DFT results

an adatom of H on free-standing monolayer GaS was studied in dielectric-dependent range-separated hybrid r2SCAN (remark: the same atoms are lower as another defect; one charge is never the lowest in HSE06 (negative U); such values missed their lab check), where its ε(+1/0) − Ev equals 2.64 eV, its Ec − ε(+1/0) equals 1.65 eV, its (+1/0) charge transition level relative to the vacuum level equals -4.69 eV, its ε(0/-1) − Ev equals 2.61 eV, its Ec − ε(0/-1) equals 1.68 eV and its (0/-1) charge transition level relative to the vacuum level equals -4.73 eV.